Computed values

When CdI2-type PtSe$_{2}$ is calculated with LDA (VWN), the D(E) averaged from about 0.2 eV below to about 0.2 eV above E$_{F}$ is 0.252 states/eV per atom and the mean carrier speed at the Fermi energy is 4.858 10⁵ m/s.

When C$_{4}$Si$_{3}$Ti [P3m1, No. 156] is calculated with PBEsol, the C$_{13}$ is 95.75 GPa, the C$_{33}$ is 406.3 GPa, the C$_{44}$ is 48.87 GPa, the Poisson's ratio (Voigt–Reuss–Hill average) is 0.295, the longitudinal wave velocity of the polycrystalline aggregate is 9.876 km/s and the shear sound speed (polycrystalline) is 5.328 km/s.

When the (11-20) surface of InGaZnO4 [R3m] (8.4 Å film) is calculated with PBE, the mean NN distance is 1.967 Å, the slab thickness between the outermost nuclei is 6.915 Å and the shortest interatomic distance is 1.868 Å.

We ran vdW-DF-C09 on a 2D sheet of SeTeZr [P3m1, No. 156] (2L) and found that its D(E) averaged from about 0.2 eV below to about 0.2 eV above E$_{F}$ is 0.225 states/eV per atom.

When the neutral Cd vacancy in a sheet of CdCl$_{2}$ (36-atom supercell) is calculated with PBEsol, the E$_{vac}$ − E$_{F}$ is 7.9 eV.

When I substituting for Te (site 2 of 2) in Zn2STe [P3m1] (1 in 8) is calculated with PBEsol, the unit cell dimension a is 4.064 Å, the c-axis length is 13.31 Å, the average distance from the dopant site to its 4 nearest neighbors is 2.797 Å and the relative change in mean atomic volume is 1.341 %.

We ran PBE+D3(BJ) on a 2D sheet of 4H-GaSe (2L) and found that its E$_{vac}$ − E$_{CBM}$ is 4.0 eV. Experimentally, GaSe (phase not stated) has an electron affinity of 3.35 eV.

We ran PBE on orthorhombic PtSi (001) (t$_{film}$ = 11.8 Å) and found that its E$_{vac}$ − E$_{F}$ is 4.7 eV. When PtSi (Pnma) is measured, the work function is 5.4 eV (300 K).

When CaPd$_{5}$Se [P4/mmm, No. 123] is calculated with r²SCAN, the D(E) averaged from about 0.4 eV below to about 0.4 eV above E$_{F}$ is 0.367 states/eV per atom.

When the (001) surface of rock-salt KCl [Fm-3m] (9.4 Å film) is calculated with WC (remark: doubtful: it includes the strain energy of another functional's geometry), the surface formation energy is 0.1 J/m^2. Experimentally, it has a surface energy of 0.11 J/m² ((001) face, extrapolated to 0 K, cleavage or contact angle).

When Ni$_{3}$Si (111) [Pm-3m, No. 221] (t$_{film}$ = 8.0 Å) is calculated with PBEsol, the mean NN distance is 2.418 Å, the slab thickness between the outermost nuclei is 5.957 Å and the shortest interatomic distance is 2.407 Å.

When the neutral Cr vacancy in Cr$_{2}$FeS$_{4}$ [Fd-3m, No. 227] (28-atom supercell, referenced to the pure elements) is calculated with PBEsol, the E$_{f}$ is 2.4 eV.

When neutral antisite Au on the Zn sublattice in AuZn [P6$_{3}$/mmc, No. 194] (32-atom supercell, Au-rich conditions) is calculated with PET-OMAD-S (machine-learned potential), the E$_{f}$ is 0.5 eV.

When a film with its surfaces parallel to the (001) planes of BNi (~9 Å thick, outermost B replaced by C) is calculated with PBEsol, the D(E) averaged from about 0.2 eV below to about 0.2 eV above E$_{F}$ is 0.515 states/eV per atom.

We ran LDA on ordered ZnS$_{0.6}$Se$_{0.4}$ [C2, No. 5] (remark: doubtful: it includes the strain energy of another functional's geometry) and found that its ΔH$_{f}$ is -0.8 eV per atom.

When ordered AlP$_{0.6}$As$_{0.4}$ [Imm2, No. 44] is calculated with PBE, the hole eff. mass (directional harmonic avg.) is 0.299 mₑ.